Calculated properties

According to r2SCAN meta-GGA, orthorhombic Y$_{6}$NiIr (space group Pmc2$_{1}$) has a saturation magnetisation μ_0M_s of 0.043 T and a Fermi-level spin polarization of 15 %.